{"formula": "BaCu2O2", "sg": "I4_1/amd", "case": "temperature: 300, mass of: Cu, mass: 16.0", "xc": "Boltzmann equation in the hybrid HSE06, with Cu's mass set to 16", "mean lattice thermal conductivity at 300 K by the Boltzmann equation in HSE06, with one element's mass changed [W/(m K)]": 3.29, "lattice thermal conductivity in its best direction at 300 K by the Boltzmann equation in HSE06, with one element's mass changed [W/(m K)]": 3.94, "lattice thermal conductivity in its worst direction at 300 K by the Boltzmann equation in HSE06, with one element's mass changed [W/(m K)]": 2.00, "ratio of the best direction's lattice thermal conductivity to the worst's at 300 K by the Boltzmann equation in HSE06, with one element's mass changed": 1.97, "mean lattice thermal conductivity with one isotope of each element at 300 K by the Boltzmann equation in HSE06, with one element's mass changed [W/(m K)]": 3.33, "mean width of the phonons, as a share of their frequency, at 300 K by the Boltzmann equation in HSE06, with one element's mass changed [%]": 6.26}
{"formula": "chalcopyrite magnesium germanium arsenide", "case": "temperature: 300, mass of: Mg, mass: 112.4", "xc": "Boltzmann equation in the hybrid HSE06, with Mg's mass set to 112.4", "mean lattice thermal conductivity at 300 K by the Boltzmann equation in HSE06, with one element's mass changed [W/(m K)]": 10.30, "lattice thermal conductivity in its best direction at 300 K by the Boltzmann equation in HSE06, with one element's mass changed [W/(m K)]": 10.54, "lattice thermal conductivity in its worst direction at 300 K by the Boltzmann equation in HSE06, with one element's mass changed [W/(m K)]": 10.17, "ratio of the best direction's lattice thermal conductivity to the worst's at 300 K by the Boltzmann equation in HSE06, with one element's mass changed": 1.04, "mean lattice thermal conductivity with one isotope of each element at 300 K by the Boltzmann equation in HSE06, with one element's mass changed [W/(m K)]": 10.67, "mean width of the phonons, as a share of their frequency, at 300 K by the Boltzmann equation in HSE06, with one element's mass changed [%]": 0.82}
{"formula": "GeSi7", "sg": "P-43m", "case": "temperature: 300, mass of: Ge, mass: 28.1", "xc": "Boltzmann equation in the hybrid HSE06, with Ge's mass set to 28.1", "mean lattice thermal conductivity at 300 K by the Boltzmann equation in HSE06, with one element's mass changed [W/(m K)]": 146.98, "lattice thermal conductivity in its best direction at 300 K by the Boltzmann equation in HSE06, with one element's mass changed [W/(m K)]": 146.98, "lattice thermal conductivity in its worst direction at 300 K by the Boltzmann equation in HSE06, with one element's mass changed [W/(m K)]": 146.98, "ratio of the best direction's lattice thermal conductivity to the worst's at 300 K by the Boltzmann equation in HSE06, with one element's mass changed": 1.00, "mean lattice thermal conductivity with one isotope of each element at 300 K by the Boltzmann equation in HSE06, with one element's mass changed [W/(m K)]": 156.90, "mean width of the phonons, as a share of their frequency, at 300 K by the Boltzmann equation in HSE06, with one element's mass changed [%]": 0.30}
{"formula": "strontium pyrotantalate", "sg": "Fd-3m", "case": "temperature: 300, mass of: Sr, mass: 40.1", "xc": "Boltzmann equation in the hybrid HSE06, with Sr's mass set to 40.1", "mean lattice thermal conductivity at 300 K by the Boltzmann equation in HSE06, with one element's mass changed [W/(m K)]": 4.64, "lattice thermal conductivity in its best direction at 300 K by the Boltzmann equation in HSE06, with one element's mass changed [W/(m K)]": 4.64, "lattice thermal conductivity in its worst direction at 300 K by the Boltzmann equation in HSE06, with one element's mass changed [W/(m K)]": 4.64, "ratio of the best direction's lattice thermal conductivity to the worst's at 300 K by the Boltzmann equation in HSE06, with one element's mass changed": 1.00, "mean lattice thermal conductivity with one isotope of each element at 300 K by the Boltzmann equation in HSE06, with one element's mass changed [W/(m K)]": 4.65, "mean width of the phonons, as a share of their frequency, at 300 K by the Boltzmann equation in HSE06, with one element's mass changed [%]": 2.70}
{"formula": "CuHg2AlSe4", "sg": "I-4", "case": "temperature: 300, mass of: Hg, mass: 112.4", "xc": "Boltzmann equation in the hybrid HSE06, with Hg's mass set to 112.4", "mean lattice thermal conductivity at 300 K by the Boltzmann equation in HSE06, with one element's mass changed [W/(m K)]": 1.51, "lattice thermal conductivity in its best direction at 300 K by the Boltzmann equation in HSE06, with one element's mass changed [W/(m K)]": 1.51, "lattice thermal conductivity in its worst direction at 300 K by the Boltzmann equation in HSE06, with one element's mass changed [W/(m K)]": 1.49, "ratio of the best direction's lattice thermal conductivity to the worst's at 300 K by the Boltzmann equation in HSE06, with one element's mass changed": 1.02, "mean lattice thermal conductivity with one isotope of each element at 300 K by the Boltzmann equation in HSE06, with one element's mass changed [W/(m K)]": 1.51, "mean width of the phonons, as a share of their frequency, at 300 K by the Boltzmann equation in HSE06, with one element's mass changed [%]": 4.75}
{"formula": "Ca2Si5N8", "sg": "Cc", "case": "temperature: 300, mass of: Ca, mass: 7.0", "xc": "Boltzmann equation in the hybrid HSE06, with Ca's mass set to 7", "mean lattice thermal conductivity at 300 K by the Boltzmann equation in HSE06, with one element's mass changed [W/(m K)]": 11.75, "lattice thermal conductivity in its best direction at 300 K by the Boltzmann equation in HSE06, with one element's mass changed [W/(m K)]": 14.06, "lattice thermal conductivity in its worst direction at 300 K by the Boltzmann equation in HSE06, with one element's mass changed [W/(m K)]": 9.94, "ratio of the best direction's lattice thermal conductivity to the worst's at 300 K by the Boltzmann equation in HSE06, with one element's mass changed": 1.41, "mean lattice thermal conductivity with one isotope of each element at 300 K by the Boltzmann equation in HSE06, with one element's mass changed [W/(m K)]": 11.78, "mean width of the phonons, as a share of their frequency, at 300 K by the Boltzmann equation in HSE06, with one element's mass changed [%]": 1.14}
{"formula": "PtGeTe", "sg": "P2_13", "case": "temperature: 300, mass of: Ge, mass: 118.7", "xc": "Boltzmann equation in the hybrid HSE06, with Ge's mass set to 118.7", "mean lattice thermal conductivity at 300 K by the Boltzmann equation in HSE06, with one element's mass changed [W/(m K)]": 15.53, "lattice thermal conductivity in its best direction at 300 K by the Boltzmann equation in HSE06, with one element's mass changed [W/(m K)]": 15.53, "lattice thermal conductivity in its worst direction at 300 K by the Boltzmann equation in HSE06, with one element's mass changed [W/(m K)]": 15.53, "ratio of the best direction's lattice thermal conductivity to the worst's at 300 K by the Boltzmann equation in HSE06, with one element's mass changed": 1.00, "mean lattice thermal conductivity with one isotope of each element at 300 K by the Boltzmann equation in HSE06, with one element's mass changed [W/(m K)]": 16.33, "mean width of the phonons, as a share of their frequency, at 300 K by the Boltzmann equation in HSE06, with one element's mass changed [%]": 0.24}
{"formula": "B6As", "sg": "R-3m", "case": "temperature: 300, mass of: As, mass: 31.0", "xc": "Boltzmann equation in the hybrid HSE06, with As's mass set to 31", "mean lattice thermal conductivity at 300 K by the Boltzmann equation in HSE06, with one element's mass changed [W/(m K)]": 189.26, "lattice thermal conductivity in its best direction at 300 K by the Boltzmann equation in HSE06, with one element's mass changed [W/(m K)]": 195.04, "lattice thermal conductivity in its worst direction at 300 K by the Boltzmann equation in HSE06, with one element's mass changed [W/(m K)]": 177.69, "ratio of the best direction's lattice thermal conductivity to the worst's at 300 K by the Boltzmann equation in HSE06, with one element's mass changed": 1.10, "mean lattice thermal conductivity with one isotope of each element at 300 K by the Boltzmann equation in HSE06, with one element's mass changed [W/(m K)]": 211.70, "mean width of the phonons, as a share of their frequency, at 300 K by the Boltzmann equation in HSE06, with one element's mass changed [%]": 0.10}
{"formula": "GaGeO3", "sg": "P-31m", "case": "temperature: 300, mass of: Ga, mass: 280.0", "xc": "Boltzmann equation in the hybrid HSE06, with Ga's mass set to 280", "mean lattice thermal conductivity at 300 K by the Boltzmann equation in HSE06, with one element's mass changed [W/(m K)]": 20.23, "lattice thermal conductivity in its best direction at 300 K by the Boltzmann equation in HSE06, with one element's mass changed [W/(m K)]": 22.31, "lattice thermal conductivity in its worst direction at 300 K by the Boltzmann equation in HSE06, with one element's mass changed [W/(m K)]": 16.05, "ratio of the best direction's lattice thermal conductivity to the worst's at 300 K by the Boltzmann equation in HSE06, with one element's mass changed": 1.39, "mean lattice thermal conductivity with one isotope of each element at 300 K by the Boltzmann equation in HSE06, with one element's mass changed [W/(m K)]": 20.74, "mean width of the phonons, as a share of their frequency, at 300 K by the Boltzmann equation in HSE06, with one element's mass changed [%]": 1.11}
{"formula": "Ca3AlN3", "sg": "P2_1/c", "case": "temperature: 300, mass of: Al, mass: 181.0", "xc": "Boltzmann equation in the hybrid HSE06, with Al's mass set to 181", "mean lattice thermal conductivity at 300 K by the Boltzmann equation in HSE06, with one element's mass changed [W/(m K)]": 3.34, "lattice thermal conductivity in its best direction at 300 K by the Boltzmann equation in HSE06, with one element's mass changed [W/(m K)]": 3.47, "lattice thermal conductivity in its worst direction at 300 K by the Boltzmann equation in HSE06, with one element's mass changed [W/(m K)]": 3.27, "ratio of the best direction's lattice thermal conductivity to the worst's at 300 K by the Boltzmann equation in HSE06, with one element's mass changed": 1.06, "mean lattice thermal conductivity with one isotope of each element at 300 K by the Boltzmann equation in HSE06, with one element's mass changed [W/(m K)]": 3.35, "mean width of the phonons, as a share of their frequency, at 300 K by the Boltzmann equation in HSE06, with one element's mass changed [%]": 2.56}
{"formula": "lithium calcium germanate", "sg": "I-42m", "case": "temperature: 300, mass of: Ca, mass: 137.3", "xc": "Boltzmann equation in the hybrid HSE06, with Ca's mass set to 137.3", "mean lattice thermal conductivity at 300 K by the Boltzmann equation in HSE06, with one element's mass changed [W/(m K)]": 4.75, "lattice thermal conductivity in its best direction at 300 K by the Boltzmann equation in HSE06, with one element's mass changed [W/(m K)]": 5.19, "lattice thermal conductivity in its worst direction at 300 K by the Boltzmann equation in HSE06, with one element's mass changed [W/(m K)]": 3.86, "ratio of the best direction's lattice thermal conductivity to the worst's at 300 K by the Boltzmann equation in HSE06, with one element's mass changed": 1.34, "mean lattice thermal conductivity with one isotope of each element at 300 K by the Boltzmann equation in HSE06, with one element's mass changed [W/(m K)]": 4.85, "mean width of the phonons, as a share of their frequency, at 300 K by the Boltzmann equation in HSE06, with one element's mass changed [%]": 2.94}
{"formula": "beta-lithium gallate", "case": "temperature: 300, mass of: Li, mass: 23.0", "xc": "Boltzmann equation in the hybrid HSE06, with Li's mass set to 23", "mean lattice thermal conductivity at 300 K by the Boltzmann equation in HSE06, with one element's mass changed [W/(m K)]": 14.47, "lattice thermal conductivity in its best direction at 300 K by the Boltzmann equation in HSE06, with one element's mass changed [W/(m K)]": 15.70, "lattice thermal conductivity in its worst direction at 300 K by the Boltzmann equation in HSE06, with one element's mass changed [W/(m K)]": 13.21, "ratio of the best direction's lattice thermal conductivity to the worst's at 300 K by the Boltzmann equation in HSE06, with one element's mass changed": 1.19, "mean lattice thermal conductivity with one isotope of each element at 300 K by the Boltzmann equation in HSE06, with one element's mass changed [W/(m K)]": 15.01, "mean width of the phonons, as a share of their frequency, at 300 K by the Boltzmann equation in HSE06, with one element's mass changed [%]": 1.24}
{"formula": "FeTi2O5", "sg": "Cmcm", "case": "temperature: 300, mass of: Fe, mass: 88.9", "xc": "Boltzmann equation in the hybrid HSE06, with Fe's mass set to 88.9", "remark": "without scattering by spins", "mean lattice thermal conductivity at 300 K by the Boltzmann equation in HSE06, with one element's mass changed [W/(m K)]": 6.55, "lattice thermal conductivity in its best direction at 300 K by the Boltzmann equation in HSE06, with one element's mass changed [W/(m K)]": 7.42, "lattice thermal conductivity in its worst direction at 300 K by the Boltzmann equation in HSE06, with one element's mass changed [W/(m K)]": 5.93, "ratio of the best direction's lattice thermal conductivity to the worst's at 300 K by the Boltzmann equation in HSE06, with one element's mass changed": 1.25, "mean lattice thermal conductivity with one isotope of each element at 300 K by the Boltzmann equation in HSE06, with one element's mass changed [W/(m K)]": 6.56, "lattice thermal conductivity along a at 300 K by the Boltzmann equation in HSE06, with one element's mass changed [W/(m K)]": 7.42}
{"formula": "Ag2MgO4", "sg": "I4_1/amd", "case": "temperature: 300, mass of: Ag, mass: 63.5", "xc": "Boltzmann equation in the hybrid HSE06, with Ag's mass set to 63.5", "mean lattice thermal conductivity at 300 K by the Boltzmann equation in HSE06, with one element's mass changed [W/(m K)]": 24.94, "lattice thermal conductivity in its best direction at 300 K by the Boltzmann equation in HSE06, with one element's mass changed [W/(m K)]": 34.88, "lattice thermal conductivity in its worst direction at 300 K by the Boltzmann equation in HSE06, with one element's mass changed [W/(m K)]": 5.08, "ratio of the best direction's lattice thermal conductivity to the worst's at 300 K by the Boltzmann equation in HSE06, with one element's mass changed": 6.87, "mean lattice thermal conductivity with one isotope of each element at 300 K by the Boltzmann equation in HSE06, with one element's mass changed [W/(m K)]": 25.27, "mean width of the phonons, as a share of their frequency, at 300 K by the Boltzmann equation in HSE06, with one element's mass changed [%]": 1.08}
{"formula": "Sc7In3N2", "sg": "I4/mmm", "case": "temperature: 300, mass of: In, mass: 45.0", "xc": "Boltzmann equation in the hybrid HSE06, with In's mass set to 45", "remark": "without scattering by electrons; metallic, and in good metals electrons carry most of the heat; the lattice part leaves out scattering by electrons, so may be too high", "mean lattice thermal conductivity at 300 K by the Boltzmann equation in HSE06, with one element's mass changed [W/(m K)]": 12.90, "lattice thermal conductivity in its best direction at 300 K by the Boltzmann equation in HSE06, with one element's mass changed [W/(m K)]": 17.23, "lattice thermal conductivity in its worst direction at 300 K by the Boltzmann equation in HSE06, with one element's mass changed [W/(m K)]": 4.23, "ratio of the best direction's lattice thermal conductivity to the worst's at 300 K by the Boltzmann equation in HSE06, with one element's mass changed": 4.07, "mean lattice thermal conductivity with one isotope of each element at 300 K by the Boltzmann equation in HSE06, with one element's mass changed [W/(m K)]": 12.92, "lattice thermal conductivity along a at 300 K by the Boltzmann equation in HSE06, with one element's mass changed [W/(m K)]": 17.23}
{"formula": "Gd5Y3O12", "sg": "I2_12_12_1", "case": "temperature: 300, mass of: Y, mass: 157.2", "xc": "Boltzmann equation in the hybrid HSE06, with Y's mass set to 157.2", "remark": "without scattering by spins", "mean lattice thermal conductivity at 300 K by the Boltzmann equation in HSE06, with one element's mass changed [W/(m K)]": 10.41, "lattice thermal conductivity in its best direction at 300 K by the Boltzmann equation in HSE06, with one element's mass changed [W/(m K)]": 10.50, "lattice thermal conductivity in its worst direction at 300 K by the Boltzmann equation in HSE06, with one element's mass changed [W/(m K)]": 10.29, "ratio of the best direction's lattice thermal conductivity to the worst's at 300 K by the Boltzmann equation in HSE06, with one element's mass changed": 1.02, "mean lattice thermal conductivity with one isotope of each element at 300 K by the Boltzmann equation in HSE06, with one element's mass changed [W/(m K)]": 10.46, "lattice thermal conductivity along a at 300 K by the Boltzmann equation in HSE06, with one element's mass changed [W/(m K)]": 10.50}
{"formula": "Mg3ZnO4", "sg": "Pm-3m", "case": "temperature: 300, grain: 20, mass of: Zn, mass: 24.3", "xc": "Boltzmann equation in the hybrid HSE06, with Zn's mass set to 24.3", "mean lattice thermal conductivity at 300 K by the Boltzmann equation in HSE06, with one element's mass changed [W/(m K)]": 38.64, "lattice thermal conductivity in its best direction at 300 K by the Boltzmann equation in HSE06, with one element's mass changed [W/(m K)]": 38.64, "lattice thermal conductivity in its worst direction at 300 K by the Boltzmann equation in HSE06, with one element's mass changed [W/(m K)]": 38.64, "ratio of the best direction's lattice thermal conductivity to the worst's at 300 K by the Boltzmann equation in HSE06, with one element's mass changed": 1.00, "mean lattice thermal conductivity with one isotope of each element at 300 K by the Boltzmann equation in HSE06, with one element's mass changed [W/(m K)]": 40.60, "mean width of the phonons, as a share of their frequency, at 300 K by the Boltzmann equation in HSE06, with one element's mass changed [%]": 1.13}
{"formula": "CuGeAsTe", "sg": "R3m", "case": "temperature: 300, mass of: Te, mass: 79.0", "xc": "Boltzmann equation in the hybrid HSE06, with Te's mass set to 79", "remark": "without scattering by electrons; metallic, and in good metals electrons carry most of the heat; the lattice part leaves out scattering by electrons, so may be too high", "mean lattice thermal conductivity at 300 K by the Boltzmann equation in HSE06, with one element's mass changed [W/(m K)]": 11.61, "lattice thermal conductivity in its best direction at 300 K by the Boltzmann equation in HSE06, with one element's mass changed [W/(m K)]": 12.06, "lattice thermal conductivity in its worst direction at 300 K by the Boltzmann equation in HSE06, with one element's mass changed [W/(m K)]": 10.71, "ratio of the best direction's lattice thermal conductivity to the worst's at 300 K by the Boltzmann equation in HSE06, with one element's mass changed": 1.13, "mean lattice thermal conductivity with one isotope of each element at 300 K by the Boltzmann equation in HSE06, with one element's mass changed [W/(m K)]": 11.85, "lattice thermal conductivity along a at 300 K by the Boltzmann equation in HSE06, with one element's mass changed [W/(m K)]": 12.06}
{"formula": "BaLuCuS3", "sg": "Cmcm", "case": "temperature: 300, mass of: Lu, mass: 45.0", "xc": "Boltzmann equation in the hybrid HSE06, with Lu's mass set to 45", "mean lattice thermal conductivity at 300 K by the Boltzmann equation in HSE06, with one element's mass changed [W/(m K)]": 2.60, "lattice thermal conductivity in its best direction at 300 K by the Boltzmann equation in HSE06, with one element's mass changed [W/(m K)]": 3.73, "lattice thermal conductivity in its worst direction at 300 K by the Boltzmann equation in HSE06, with one element's mass changed [W/(m K)]": 1.98, "ratio of the best direction's lattice thermal conductivity to the worst's at 300 K by the Boltzmann equation in HSE06, with one element's mass changed": 1.88, "mean lattice thermal conductivity with one isotope of each element at 300 K by the Boltzmann equation in HSE06, with one element's mass changed [W/(m K)]": 2.62, "mean width of the phonons, as a share of their frequency, at 300 K by the Boltzmann equation in HSE06, with one element's mass changed [%]": 2.40}
{"formula": "La2BeO4", "sg": "Pnma", "case": "temperature: 300, grain: 20, mass of: La, mass: 88.9", "xc": "Boltzmann equation in the hybrid HSE06, with La's mass set to 88.9", "mean lattice thermal conductivity at 300 K by the Boltzmann equation in HSE06, with one element's mass changed [W/(m K)]": 4.17, "lattice thermal conductivity in its best direction at 300 K by the Boltzmann equation in HSE06, with one element's mass changed [W/(m K)]": 6.03, "lattice thermal conductivity in its worst direction at 300 K by the Boltzmann equation in HSE06, with one element's mass changed [W/(m K)]": 3.20, "ratio of the best direction's lattice thermal conductivity to the worst's at 300 K by the Boltzmann equation in HSE06, with one element's mass changed": 1.88, "mean lattice thermal conductivity with one isotope of each element at 300 K by the Boltzmann equation in HSE06, with one element's mass changed [W/(m K)]": 4.18, "mean width of the phonons, as a share of their frequency, at 300 K by the Boltzmann equation in HSE06, with one element's mass changed [%]": 2.50}
{"formula": "Mg3WN4", "sg": "Pmn2_1", "case": "temperature: 300, mass of: W, mass: 28.1", "xc": "Boltzmann equation in the hybrid HSE06, with W's mass set to 28.1", "mean lattice thermal conductivity at 300 K by the Boltzmann equation in HSE06, with one element's mass changed [W/(m K)]": 42.41, "lattice thermal conductivity in its best direction at 300 K by the Boltzmann equation in HSE06, with one element's mass changed [W/(m K)]": 45.55, "lattice thermal conductivity in its worst direction at 300 K by the Boltzmann equation in HSE06, with one element's mass changed [W/(m K)]": 38.37, "ratio of the best direction's lattice thermal conductivity to the worst's at 300 K by the Boltzmann equation in HSE06, with one element's mass changed": 1.19, "mean lattice thermal conductivity with one isotope of each element at 300 K by the Boltzmann equation in HSE06, with one element's mass changed [W/(m K)]": 44.74, "mean width of the phonons, as a share of their frequency, at 300 K by the Boltzmann equation in HSE06, with one element's mass changed [%]": 0.60}
{"formula": "strontium metaniobate", "sg": "Pbcn", "case": "temperature: 300, mass of: Sr, mass: 40.1", "xc": "Boltzmann equation in the hybrid HSE06, with Sr's mass set to 40.1", "mean lattice thermal conductivity at 300 K by the Boltzmann equation in HSE06, with one element's mass changed [W/(m K)]": 3.16, "lattice thermal conductivity in its best direction at 300 K by the Boltzmann equation in HSE06, with one element's mass changed [W/(m K)]": 4.70, "lattice thermal conductivity in its worst direction at 300 K by the Boltzmann equation in HSE06, with one element's mass changed [W/(m K)]": 2.13, "ratio of the best direction's lattice thermal conductivity to the worst's at 300 K by the Boltzmann equation in HSE06, with one element's mass changed": 2.21, "mean lattice thermal conductivity with one isotope of each element at 300 K by the Boltzmann equation in HSE06, with one element's mass changed [W/(m K)]": 3.18, "mean width of the phonons, as a share of their frequency, at 300 K by the Boltzmann equation in HSE06, with one element's mass changed [%]": 2.23}
{"formula": "V8O", "sg": "P42/mnm", "case": "temperature: 300, mass of: O, mass: 100.0", "xc": "Boltzmann equation in the hybrid HSE06, with O's mass set to 100", "remark": "without scattering by electrons; metallic, and in good metals electrons carry most of the heat; the lattice part leaves out scattering by electrons, so may be too high", "mean lattice thermal conductivity at 300 K by the Boltzmann equation in HSE06, with one element's mass changed [W/(m K)]": 20.32, "lattice thermal conductivity in its best direction at 300 K by the Boltzmann equation in HSE06, with one element's mass changed [W/(m K)]": 31.17, "lattice thermal conductivity in its worst direction at 300 K by the Boltzmann equation in HSE06, with one element's mass changed [W/(m K)]": 14.90, "ratio of the best direction's lattice thermal conductivity to the worst's at 300 K by the Boltzmann equation in HSE06, with one element's mass changed": 2.09, "mean lattice thermal conductivity with one isotope of each element at 300 K by the Boltzmann equation in HSE06, with one element's mass changed [W/(m K)]": 20.36, "lattice thermal conductivity along a at 300 K by the Boltzmann equation in HSE06, with one element's mass changed [W/(m K)]": 14.90}
{"formula": "Nd2SnTe", "sg": "I4_1/amd", "case": "temperature: 300, mass of: Nd, mass: 60.0", "xc": "Boltzmann equation in the hybrid HSE06, with Nd's mass set to 60", "remark": "without scattering by electrons; metallic, and in good metals electrons carry most of the heat; the lattice part leaves out scattering by electrons, so may be too high", "mean lattice thermal conductivity at 300 K by the Boltzmann equation in HSE06, with one element's mass changed [W/(m K)]": 19.16, "lattice thermal conductivity in its best direction at 300 K by the Boltzmann equation in HSE06, with one element's mass changed [W/(m K)]": 20.92, "lattice thermal conductivity in its worst direction at 300 K by the Boltzmann equation in HSE06, with one element's mass changed [W/(m K)]": 15.64, "ratio of the best direction's lattice thermal conductivity to the worst's at 300 K by the Boltzmann equation in HSE06, with one element's mass changed": 1.34, "mean lattice thermal conductivity with one isotope of each element at 300 K by the Boltzmann equation in HSE06, with one element's mass changed [W/(m K)]": 20.39, "lattice thermal conductivity along a at 300 K by the Boltzmann equation in HSE06, with one element's mass changed [W/(m K)]": 20.92}